Compound & Space group & Case & Theory & Magnetization M [μ_B/atom] \\
\hline
AgMnAs & P4/nmm & - & r2SCAN+rVV10 & 0.00 \\
Sr2MgOsO6 & Fm-3m & +4.5% shear strain between [110] and [001] & GGA-PBEsol & 0.17 \\
Re3Mn3Sn2 & Pm & - & GGA-PBE & 1.01 \\
MgCoAu & Amm2 & pressurized to 2.5 GPa & r²SCAN & 0.60 \\